| Compound | Symmetry | System | Theory | Remark | Result |
|---|---|---|---|---|---|
| *CH<sub>2</sub>N → *CH<sub>2</sub> + *N over Pt(111) | - | - | optB88-vdW//rev-vdW-DF2 | not checked against measurements | reaction energy (each species adsorbed separately) 0.29 eV |
| carbon segregated at the Rh(111)∥TiN(001) coincidence interface | - | 1.00 nm² of interface per solute atom, surface cell ratio 16:11, relative rotation 4.3°, residual TiN strain 2.4% / -0.8% | DFT-PBEsol | not checked against measurements; an idealized interface, with no sites tried inside the TiN | segregation energy from an interstitial site in bulk Rh (negative if bound) (most stable site) -0.83 eV |
| GaP | F-43m, no. 216 | Si_P at the P core of the Lomer edge dislocation, Burgers vector 1/2⟨110⟩, line along ⟨110⟩, glide plane (001), core structure: 5/7 ring, one defect per 15.4 Å of line | DFT (r2SCAN) | the crystal between the cell's cores is strongly sheared | distance from Si to its nearest atom (at the core, charge -1) 2.29 Å; Löwdin charge of Si (at the core, charge -1) 0.04 e; distance of its best site from the core's centre (charge -1) 1.5 Å; excess Voronoi volume of its best site in the clean core (charge -1) 0.9 % |
| clean Pd(111) | - | ordered monolayer of the carboxylic acid C19H38O2 (R-COOH → RCOO* + ½ H2, R = octadecyl), coverage 5.09 molecules nm⁻², 1 per surface cell | rev-vdW-DF2 | this kind of calculation missed its lab check; r2SCAN+rVV10's magnetism here may be an artefact | monolayer thickness (from the uncoated surface's top atom to the molecules', not counting H) 22.7 Å |
| zircon-type HfSiO<sub>4</sub> | - | vanadium substitutional on hafnium, charge -1, spin 1, about Cs symmetry, nucleus: O with 1 Si at 1.62 Å, 1 V at 2.10 Å and 1 Hf at 2.22 Å, 2.1 Å from the atom with the most spin, mean of 2 alike | hybrid DFT (HSE06) | - | principal ¹⁷O hyperfine value (smallest in size) 1.50 MHz; principal ¹⁷O hyperfine value (middle in size) 3.63 MHz; principal ¹⁷O hyperfine value (largest in size) 4.92 MHz; core-polarization part of the isotropic ¹⁷O hyperfine coupling -0.06 MHz |
| SiO2 on Si(001) | - | O atom (bonded to 2 Si at 1.61 to 1.66 Å with an angle of 135°; 3.6 Å from the defect's centre; 0.5 Å into the Si from the interface) at a Si dangling bond (backed by three Si, a model of the Pb1 centre) with Sb in place of the Si (charge 0; 0.3 Å into the Si from the interface) in a stack | PBEsol ΔSCF on HSE06 geometries | atoms' shifts narrowly missed their lab check; one small model of the interface; includes this model's interface dipole | core-level O 1s binding-energy shift (relative to the mean line inside the amorphous SiO2 without the defect) -1.45 eV; initial-state part of the O 1s shift (relative to the mean line inside the amorphous SiO2 without the defect) -0.10 eV; final-state (screening) part of the O 1s shift (relative to the mean line inside the amorphous SiO2 without the defect) -1.35 eV |
| gas-phase dissociative ionization e⁻ + InMe2Ph → InMePh + CH3⁺ + 2 e⁻ | - | - | CCSD(T)//ωB97X-D3(BJ) | not checked against measurements | thermochemical threshold energy at 0 K 12.56 eV |
| reaction Al(CH3)3* → Al(CH3)2* + CH3* on Al-terminated γ-TiAl(110) precovered with 8.8 Cl per nm² | - | cell cross-section 1.37 nm^2 | harmonic transition-state theory on optB88-vdW//rev-vdW-DF2 | the same calculation in rev-vdW-DF2 missed its lab check on clean surfaces' barriers; the surface itself rearranges; the layer rearranges into a lower form than its reference; an adsorbed state may be short-lived; the layer has a lower arrangement that the search missed; counts from the reactant's rearranged layer; the search may have missed a lower arrangement of the layer; may include a further rebuilding of the surface; the layer is metastable | log10 of the forward rate constant in s⁻¹ (200 °C) 7.9; log10 of the forward rate constant in s⁻¹ (300 °C) 8.7; log10 of the forward rate constant in s⁻¹ (400 °C) 9.4 |
| bare (010)-oriented β-Ga<sub>2</sub>O<sub>3</sub> surface | - | surface O atom (bonded to 2 Ga, and to Ga of the adsorbate; level with the adsorbate-free surface's top heavy atom) beside reacted GaMe3 (split into C2H6Ga (on O) and CH3 (on Ga)), surface concentration Γ = 0.73 nm⁻² | r²SCAN on r²SCAN+rVV10 geometries | the surface is metastable, as it has a lower form; other products may be lower | Bader charge of O (ground state) -1.30 e; Bader charge of O (with the core hole, counting its charge) -0.79 e |
| bare tetragonal SrTiO3(001), SrO-ended | - | ordered monolayer of the phosphonic acid C18H39O3P (R-PO(OH)2 → RPO3H* + H*, R = octadecyl, H* on a surface anion), 3.3 molecules per nm², 1 per cell | r²SCAN+rVV10 on rev-vdW-DF2 geometries | not checked against measurements; protons moved, so the layer isn't quite the equation's product; includes a rearrangement of the surface | reaction energy per molecule (from the uncoated surface and the gas, negative if favourable) -4.80 eV |
| θ-Al<sub>2</sub>O<sub>3</sub> | - | F<sub>O</sub>–N<sub>O</sub> pair, charge -1, spin 1/2, on the O site with 3 Al at a mean 1.83 Å and the O site with 4 Al at a mean 1.93 Å, about C1 symmetry, nucleus: Al with 4 O at 1.78 to 1.85 Å, 2.6 Å from the atom with the most spin | hybrid DFT (HSE06) | this charge is never the stable one; the isotropic part lacks core polarization | isotropic ²⁷Al hyperfine coupling a 244 MHz; axial ²⁷Al hyperfine coupling b (A∥ = a + 2b) 17.2 MHz |
| clean Al(111) | - | surface Al atom (bonded to 9 Al, and to Ti of the adsorbate; 0.1 Å below the adsorbate-free surface's top heavy atom; one of 2 alike) beside the adsorbed product of the step TiCl4 → TiCl3* + Cl*, surface concentration Γ = 0.91 nm⁻² | r²SCAN ΔSCF on r²SCAN+rVV10 geometries | its lab check passed, but had no case like this; the product may have lower forms | core-level Al 2p3/2 binding energy (from the Fermi level, calibrated to one measured line) 72.36 eV; core-level Al 2p3/2 binding-energy shift (relative to the substrate's own line) -0.29 eV; initial-state part of the Al 2p3/2 shift (relative to the substrate's own line) -0.34 eV; final-state (screening) part of the Al 2p3/2 shift (relative to the substrate's own line) 0.05 eV |
| V_O with added F near the a-Al<sub>2</sub>O<sub>3</sub>/a-InGaZnO<sub>4</sub> interface | - | 1.5 Å from interface 1 on the amorphous InGaZnO<sub>4</sub> side | hybrid DFT (HSE06) | one site in one model; a nearby site is lower; a lower state of another sort isn't counted; a lower structure may be missing; not checked against measurements | binding energy (positive if bound) relative to interstitial F 6.3 Å into the amorphous InGaZnO4 (Fermi level at the VBM of amorphous InGaZnO4) 2.09 eV |
| initially clean Si(100)-p(2×2) with buckled dimers after adsorption of 6.8 I atoms per nm² | - | reaction 1/2 I2(g) → I(surface), 1.18 nm^2 surface supercell | rev-vdW-DF2//r²SCAN+rVV10 | r2SCAN+rVV10 missed its lab check on metals | mean reaction energy (from zero up to this coverage) -1.75 eV; mean reaction energy (from 5.1 per nm² up to this coverage) -1.56 eV |
| atomic N adsorbed on amorphous Si3N4 with 4.3 F and 4.3 NH per nm² | - | at an adsorbate coverage of 0.86 per square nanometre | ωB97M-V//r²SCAN+rVV10 | not checked against measurements; one small patch, and a learned potential made the glass; the surface is metastable, as it has a lower form; a bond of the surface opens | adsorption energy (negative if bound) -2.70 eV; adsorption energy (against half a free N2 molecule) 2.31 eV |
| InGaZnO<sub>4</sub> (amorphous, quench rate = 270 K/ps) | - | Ga atom (neighbours O at 1.83, 1.84, 1.84 and 1.88 Å; nearest metal Ga at 2.77 Å; 2.72 Å from the defect) at an O vacancy holding one H (charge 0; as H on metal; the missing O was bonded to 2 In and 2 Zn; nearest metals Zn at 1.7 Å, Zn at 1.8 Å, Ga at 2.7 Å, In at 2.7 Å and Ga at 3.3 Å) | HSE06 on r²SCAN geometries | a learned potential made the glass; it may ionize in a larger cell; this form is never the stable one in HSE06 | net s spin on the atom (in its PAW sphere) 0.005 electrons; net p spin on the atom (in its PAW sphere) 0.005 electrons; net d spin on the atom (in its PAW sphere) 0.001 electrons |